(11-20) trigonal CoV2BaO8 surface (P-3), t_film = 7.7 Å
functional: HISS
magnetic moment: 0.19 μB/atom

tetragonal GdKTe4 (P4/nbm)
functional: HSE
magnetic moment: 1.17 μB/atom

(100) tetragonal FeYB surface (P4/nmm), t_film = 7.0 Å
functional: HSE
magnetic moment: 0.76 μB/atom

(11-20) hexagonal PtMnGe surface (P-6m2), t_film = 6.4 Å
functional: r²SCAN
magnetic moment: 1.40 μB/atom

tetragonal NiPt4Fe4 (I4/mmm)
functional: OFR2
magnetic moment: 1.51 μB/atom

(100) orthorhombic Fe7Mn surface (Cmmm), t_film = 4.2 Å
functional: HSE12s
magnetic moment: 3.28 μB/atom

CsTbS2 (R-3m)
functional: GGA-PBEsol
magnetic moment: 1.50 μB/atom

tetragonal Co3ZrSc2 (P4/mmm)
functional: r²SCAN
magnetic moment: 0.23 μB/atom

GdRhSi (Pnma), (110) surface, 7.3 Å film
functional: GGA-PBEsol
magnetic moment: 2.40 μB/atom

monoclinic Ni2SrF6 (C2/m)
functional: DD-RSH-CAM
magnetic moment: 0.44 μB/atom

(110) rutile VO2 surface (P42/mnm), t_film = 6.4 Å
functional: HSE12s
magnetic moment: 0.33 μB/atom

(110) tetragonal Al2Co3Mg surface (P4/mmm), t_film = 4.0 Å
functional: LDA
magnetic moment: 0.50 μB/atom